Relaxed structures from a DFT study of the gas-phase insertion SiCl(CH3)3 + SiHCl → CH3Si(CH3)2SiHCl2

They can include metastable forms and fragments. Learned potentials proposed many of the starting structures.

A free molecule (3 C, 2 Cl, 10 H and 2 Si atoms, singlet), relaxed in ωB97X-D3(BJ):
17
pbc="F F F"
C 0.978 -1.321 -1.086
H 1.646 -1.865 -0.4
H 0.276 -2.048 -1.526
H 1.593 -0.908 -1.903
Si 0.073 0.05 -0.189
C 1.274 1.257 0.585
H 1.953 0.742 1.282
H 0.739 2.038 1.146
H 1.884 1.748 -0.19
C -1.132 0.927 -1.322
H -0.594 1.424 -2.146
H -1.698 1.696 -0.773
H -1.854 0.223 -1.765
Si -1.121 -0.887 1.572
H -2.17 -1.886 1.26
Cl 0.207 -1.819 2.843
Cl -2.055 0.628 2.612

The reactants' complex (3 C, 2 Cl, 10 H and 2 Si atoms, singlet), relaxed in ωB97X-D3(BJ):
17
pbc="F F F"
C 0.39 0.712 -1.698
H 1.403 1.141 -1.768
H -0.312 1.408 -2.181
H 0.38 -0.238 -2.252
Si -0.051 0.45 0.083
C 1.035 -0.769 0.952
H 2.056 -0.356 1.016
H 0.675 -0.964 1.973
H 1.075 -1.727 0.417
C -0.21 2.051 1.011
H 0.77 2.555 1.055
H -0.551 1.879 2.044
H -0.922 2.73 0.519
Cl -2.035 -0.33 0.094
Si -1.937 -2.699 -0.841
H -0.569 -2.279 -1.367
Cl -1.198 -3.563 0.943
